underdense amorphous InGaZnO4 of density 4.75 g/cm³, Zn atom (bonded to 4 O; 2.89 Å from the defect) at interstitial H (charge -1; as a hydroxyl; nearest metals Ga at 2.5 Å, Zn at 2.5 Å, Ga at 2.9 Å, Zn at 2.9 Å and Zn at 3.2 Å)
functional: r²SCAN
remark: such values missed their lab check; a learned potential made the glass; metals trap two of the electrons, and in HSE06 such forms are almost never as stable as charge +1; includes a lasting rearrangement of the glass
⁶⁷Zn quadrupole coupling constant (C_Q): 20.9 MHz
η (EFG): 0.13